Simulation summary

In$_3$GaTe$_2$Se$_2$ (R3m), neutral antisite selenium on the tellurium sublattice (site 1 of 2), 32-atom cell, μ$_i$ = μ$_i$(pure element) | r²SCAN+D3(BJ) | defect formation energy: -0.55 eV